{"formula": "R3m-structured InGaZnO4 with 7.7×10²⁰ B atoms per cubic centimeter in place of 6.25% of its Zn atoms", "case": "crystal with separate Ga and Zn layers, neutral dopants in a periodic supercell, undoped r2SCAN lattice parameters, Cs site symmetry, without SOC", "xc": "TASK on r²SCAN geometries", "remark": "the same calculation in HSE06 missed its lab check; another form is close in energy, and other methods may prefer it", "optical effective mass along c (undoped host with as many electrons in rigid bands) [m_e]": 0.414, "optical effective mass perpendicular to c (undoped host with as many electrons in rigid bands) [m_e]": 0.396}
{"formula": "hexagonal wurtzite CdSe (P6₃mc) containing 4.9×10²⁰ Br per cm³ on Se sites, 2.78% of them", "case": "non-SOC calculation, ordered array of charge-neutral dopants, undoped r2SCAN+rVV10 cell parameters", "xc": "LAK on r²SCAN geometries", "remark": "the same calculation in HSE06 missed its lab check", "optical effective mass along c (undoped host with as many electrons in rigid bands) [m_e]": 0.317, "optical effective mass perpendicular to c (undoped host with as many electrons in rigid bands) [m_e]": 0.349}
{"formula": "wurtzite CdSe (P63mc) with In on 2.78% of the Cd sites (4.9×10²⁰ cm⁻³)", "case": "periodic array of neutral dopants, at the undoped r2SCAN+rVV10 lattice, no spin-orbit coupling", "xc": "r²SCAN", "remark": "the same calculation in HSE06 missed its lab check", "optical effective mass along c (undoped host with as many electrons in rigid bands) [m_e]": 0.311, "optical effective mass perpendicular to c (undoped host with as many electrons in rigid bands) [m_e]": 0.345}
{"formula": "GaAlAs2 (P-4m2) with C on 6.25% of the As sites (1.4×10²¹ cm⁻³)", "case": "ordered alloy, periodic array of neutral dopants, at the undoped r2SCAN lattice, no spin-orbit coupling", "xc": "TASK on r²SCAN geometries", "remark": "the same calculation in HSE06 missed its lab check", "optical effective mass along c (undoped host with as many holes in rigid bands) [m_e]": 0.503, "optical effective mass perpendicular to c (undoped host with as many holes in rigid bands) [m_e]": 0.503}
{"formula": "R3m-structured InGaZnO4 with 7.7×10²⁰ W atoms per cubic centimeter in place of 6.25% of its Zn atoms", "case": "Ga and Zn separated into different layers, periodic neutral dopants, undoped r2SCAN lattice parameters, site sym. 3m, w/o SOC", "xc": "TASK on r²SCAN geometries", "remark": "the same calculation in HSE06 missed its lab check", "optical effective mass along c (undoped host with as many electrons in rigid bands) [m_e]": 0.655, "optical effective mass perpendicular to c (undoped host with as many electrons in rigid bands) [m_e]": 0.456}
{"formula": "Ta-substituted α-Ga2O3 (R-3c) ([Ta] = 1.3×10²¹ cm⁻³, 3.12% of Ga sites)", "case": "periodic array of neutral dopants, undoped r2SCAN lattice, site symmetry 1, no SOC", "xc": "TASK on r²SCAN geometries", "remark": "the same calculation in HSE06 missed its lab check; another form is close in energy, and other methods may prefer it; dopant states pin the Fermi level, so the carrier count is an estimate", "optical effective mass along c (undoped host with as many electrons in rigid bands) [m_e]": 0.414, "optical effective mass perpendicular to c (undoped host with as many electrons in rigid bands) [m_e]": 0.393}
{"formula": "α-Ga2O3 (R-3c) with Si on 1.56% of the Ga sites (6.5×10²⁰ cm⁻³)", "case": "periodic array of neutral dopants, at the undoped r2SCAN lattice, no spin-orbit coupling", "xc": "LAK on r²SCAN geometries", "remark": "the same calculation in HSE06 missed its lab check", "optical effective mass along c (undoped host with as many electrons in rigid bands) [m_e]": 0.389, "optical effective mass perpendicular to c (undoped host with as many electrons in rigid bands) [m_e]": 0.371}
{"formula": "Zn2SnO4 (P4122) with Mo on 12.5% of the Zn sites (3.1×10²¹ cm⁻³)", "case": "periodic array of neutral dopants, site beside 6 O, at the undoped r2SCAN lattice, no spin-orbit coupling", "xc": "r²SCAN", "remark": "the same calculation in HSE06 missed its lab check", "optical effective mass along c (undoped host with as many electrons in rigid bands) [m_e]": 0.580, "optical effective mass perpendicular to c (undoped host with as many electrons in rigid bands) [m_e]": 0.596}
{"formula": "Zn2SnO4 (P4122) with In replacing 6.25% of the Zn atoms, i.e. 1.5×10²¹ In atoms per cm³", "case": "uncharged dopants in a regular array, each next to 6 oxygen atoms, r2SCAN lattice as before doping, point symmetry 2 at the dopant, SOC ignored", "xc": "HSE06 on r²SCAN geometries", "remark": "this method missed its lab check; another form is close in energy, and other methods may prefer it", "optical effective mass along c (undoped host with as many electrons in rigid bands) [m_e]": 0.449, "optical effective mass perpendicular to c (undoped host with as many electrons in rigid bands) [m_e]": 0.457}
{"formula": "InN (P63mc) with C on 6.25% of the In sites (2.0×10²¹ cm⁻³)", "case": "periodic array of neutral dopants, at the undoped r2SCAN lattice, site symmetry m, no spin-orbit coupling", "xc": "r²SCAN", "remark": "the same calculation in HSE06 missed its lab check; the host is distorted throughout the cell", "optical effective mass along c (undoped host with as many electrons in rigid bands) [m_e]": 0.549, "optical effective mass perpendicular to c (undoped host with as many electrons in rigid bands) [m_e]": 0.590}
{"formula": "GaAlAs2 in the P-4m2 structure with 3.12% substitution of Ga by Be (3.4×10²⁰ cm⁻³)", "case": "long-range-ordered alloy, regularly spaced neutral dopants, constrained to the pristine r2SCAN cell, no SO coupling", "xc": "LAK on r²SCAN geometries", "remark": "the same calculation in HSE06 missed its lab check", "optical effective mass along c (undoped host with as many holes in rigid bands) [m_e]": 0.482, "optical effective mass perpendicular to c (undoped host with as many holes in rigid bands) [m_e]": 0.484}
{"formula": "F-substituted α-Ga2O3 (R-3c) ([F] = 2.6×10²¹ cm⁻³, 4.17% of O sites)", "case": "periodic dopants in charge state q = 0, undoped lattice parameters from r2SCAN, w/o SOC", "xc": "HSE06 on r²SCAN geometries", "remark": "this method missed its lab check", "optical effective mass along c (undoped host with as many electrons in rigid bands) [m_e]": 0.538, "optical effective mass perpendicular to c (undoped host with as many electrons in rigid bands) [m_e]": 0.501}